DFT results

Calculations on Nb4Ta3N7 (space group I4/mmm, No. 139) (I4/mmm-type order, 38% pairs of dissimilar atoms) with WC (remark: doubtful: it includes the strain energy of another functional's geometry) yield a total energy minus that of the I4/mmm configuration in which 57% of pairs are unlike of 8.439 meV/atom.